Computed values

We ran DFT-HSE06 on NbTaZnCa3O9 in P3m1, #156 and found that its theoretical minimum vertical band gap is 4.932 eV.